First-principles data

formula  symmetry  functional  incompressibility [GPa]
As16Ba4Ga4K3Mn12  P-3m1, trigonal  DFT (r2SCAN)  46
IrPtSb3  R-3, rhombohedral  DFT (r2SCAN)  122
CsDySb2Te5  Pnma  r2SCAN+rVV10  26
Fe2Se3S  Pmn21  r2SCAN+rVV10  136
AuInTe4Zn2  I-42m, tetragonal  DFT (r2SCAN)  49
Cu2InGaS4  I-42m  DFT (r2SCAN)  80
Be15Cu2Ti2  R-3m, rhombohedral  DFT (r2SCAN)  136
InPbBi  P63mc  r2SCAN+rVV10  45
TiWB2  Amm2  DFT (r2SCAN)  294
CF2Mo2  P-3m1, trigonal  r2SCAN+D4  97
LaSc2Te4  Cmcm  r2SCAN+rVV10  56
ReW  P4/nmm, tetragonal  DFT (PBEsol)  343
Cu2La2O5  Pnma, orthorhombic  r2SCAN+U  109
Sr3WO6  C2/c  r2SCAN+U  97
Ca4MgS5  I4/m, tetragonal  DFT (r2SCAN)  64
GeMn2N3  Cmc21, orthorhombic  DFT (r2SCAN)  157